Calculated properties

Task: estimate the LDA (VWN)+SOC result for tetragonal Pd₂AgAuSb₈ in I4/mmm.
Answer: calculated bandgap 0.00 eV

Task: estimate the PBEsol result for the (10-10) surface of ScMoO2 in R-3m (8.7 Å film).
Answer: work function 4.08 eV

Task: estimate the PBEsol+DMFT result for Pd substituting for Li in RbLiMoO4 in Cc (1 in 4).
Answer: largest local d moment surviving at long times in the paramagnet 0.808 μB and largest instantaneous d-shell magnetic moment 0.961 μB

Q: What does AM05 give for a neutral Ba vacancy in BaMg2Ag4 in I4/mmm (28-atom cell, from the pure elements) (remark: doubtful: it includes the strain energy of another functional's geometry)?
A: The defect formation enthalpy ΔHf is 3.34 eV.

Q: What does HSE06 give for hexagonal V₄InAlC₂ in P6̄m2?
A: The DOS within ~0.4 eV of EF is 0.427 states/eV per atom.

Q: What does LDA give for orthorhombic TiNiGeSi (100) in Pmn2₁ (7.7 Å thick layer)?
A: The DOS within ~0.2 eV of EF is 0.529 states/eV per atom.

Q: What does N12 give for tetragonal Mg₂HfIn in P4/mmm?
A: The DOS within ~0.4 eV of EF is 0.438 states/eV per atom.

Q: What does PBEsol give for Ga_{Cd} (site 1 of 5) in trigonal Cd₅ZnS₅Te in P3m1 (1 out of 20) (remark: doubtful: the moment doesn't fit the electron count, so bands are partly filled on this k-mesh)?
A: The total spin magnetic moment of the cell is 0.555 μB and the largest atomic spin magnetic moment is 0.061 μB.

Q: What does rSCAN give for tetragonal ordered MgS₀.₅Se₀.₅ (110) in I4̄2d (10.2 Å thick layer)?
A: The electron affinity (EA) is 3.03 eV.

Task: estimate the LDA result for the (10-10) surface of NaN3 in R-3m (7.4 Å film) (remark: doubtful: it includes the strain energy of another functional's geometry).
Answer: surface energy per unit area 0.49 J/m2

Task: estimate the r2SCAN result for MgCu2-type NdPt₂.
Answer: DOS within ~0.4 eV of EF 1.577 states/eV per atom, DOS spin polarization near EF 67.00 % and largest atomic spin magnetic moment 3.109 μB

Q: What does MGGAC give for cubic HfPdAgIn (110) in F4̄3m (4.7 Å thick layer)?
A: The DOS within ~0.2 eV of EF is 0.651 states/eV per atom.

Q: What does HISS give for monoclinic Ba₈Pt₃Pd₂ (110) in C2/m (15.3 Å thick layer) (remark: doubtful: the differences between the cells may be largely numerical noise or rounding)?
A: The work function is 2.25 eV.

Q: What does r2SCAN give for monoclinic Ru₂Rh₃Pt₂ in C2/m?
A: The bulk elastic modulus is 295 GPa.

Task: estimate the PBEsol result for Ru_{Co} (8-fold site) in rhombohedral MnCo₄Ga₃ in R3̄m (1 out of 16).
Answer: total spin magnetic moment of the cell 17.39 μB and largest atomic spin magnetic moment 2.917 μB

Task: estimate the r²SCAN+rVV10+SOC result for neutral V_{C} (site 7 of 7) in monoclinic Ta₄Nb₂TiC₇ in Cm (42-atom supercell, elemental reference states) (remark: doubtful: it includes the strain energy of another functional's geometry).
Answer: defect formation enthalpy ΔHf 0.69 eV